Calculated properties

compound	case	functional	remark	ground-state IAO charge of Al [e]
a-Al2O3/β-Ga2O3(-201)	Al atom (bonded to 4 O at 1.77 to 1.85 Å; 3.9 Å into the amorphous Al2O3 from the interface) in a stack	HSE	one small model of the interface; the glass has partly ordered	1.35
amorphous Al2O3 on amorphous InGaZnO4	Al atom (bonded to 6 O at 1.88 to 2.20 Å; 0.6 Å into the amorphous Al2O3 from the interface) in a stack	HSE	one small model of the interface	1.23
amorphous HfO2 on amorphous Al2O3	Al atom (bonded to 4 O at 1.82 to 2.01 Å; 1.6 Å from the defect's centre; 1.9 Å into the amorphous Al2O3 from the interface) at an O vacancy (charge 0; 0.3 Å into the amorphous Al2O3 from the interface) in a stack	HSE	one small model of the interface	0.86
Al2O3 on the As-terminated (001) face of In0.5Ga0.5As	Al atom (bonded to 4 O at 1.71 to 1.88 Å; 5.8 Å into the amorphous Al2O3 from the interface) in a stack	HSE	one small model of the interface; the alloy is an ordered stand-in	1.36
amorphous Al2O3 film on amorphous SiO2	Al atom (bonded to 3 O at 1.73 to 1.87 Å and 1 Al at 2.58 Å; 1.2 Å from the defect's centre; 3.8 Å into the amorphous Al2O3 from the interface) at an O vacancy (charge 0; 4.4 Å into the amorphous Al2O3 from the interface) in a stack	HSE	one small model of the interface; includes a wider rearrangement of the stack; atoms move off their sites	0.86
SiO2/Al0.25Ga0.75N structure with polar interfaces	Al atom (bonded to 3 N at 1.81 to 1.83 Å; 1.1 Å into the Al0.25Ga0.75N from the interface at the metal face (0001) of Al0.25Ga0.75N) in a stack	HSE	one small model of the interface	1.20
amorphous Al2O3 film on amorphous InGa3Zn2O8	Al atom (bonded to 5 O at 1.80 to 1.97 Å; 0.1 Å into the amorphous Al2O3 from the interface) in a stack	HSE	one small model of the interface	1.24
4H-SiC(0001) with an overlayer of Al2O3	Al atom (bonded to 5 O at 1.75 to 1.94 Å; 1.6 Å into the amorphous Al2O3 from the interface at the C face (000-1) of 4H-SiC) in a stack	HSE	one small model of the interface	1.28
Al2O3 on As-terminated GaAs(001)	Al atom (bonded to 5 O at 1.80 to 2.06 Å; 5.9 Å into the amorphous Al2O3 from the interface) in a stack	HSE	one small model of the interface	1.35
amorphous Al2O3 film on bixbyite-phase In2O3(001)	Al atom (bonded to 4 O at 1.73 to 1.83 Å; 1.0 Å into the amorphous Al2O3 from the interface) in a stack	HSE	one small model of the interface	1.31